DFT results

compound & symmetry & case & functional & tin isomer shift referenced to SnO$_{2}$ or CaSnO$_{3}$ [mm/s] & tin quadrupole splitting Δ [mm/s] & electric field gradient V$_{zz}$ at Sn [×10²¹ V/m²] & η$_{Q}$(Sn) \\
\hline
YAuSnTe3 & P21/m & 119Sn Mössbauer spectrum & r2SCAN+rVV10 & 3.71 & -0.26 & 3.13 & 0.14 \\
Heusler Ru$_{2}$CrSn & - & 119Sn Mössbauer spectrum & r2SCAN meta-GGA & 1.29 & 0.01 & -0.143 & 0.00 \\
PdPt$_{14}$Sn & Amm2 & 119Sn Mössbauer spectrum & r2SCAN meta-GGA & 1.24 & -0.03 & 0.33 & 0.12 \\
CaSn2Se4 & Cmcm & 119Sn Mössbauer spectrum & r2SCAN+rVV10 & 2.59 & 0.27 & -3.18 & 0.39 \\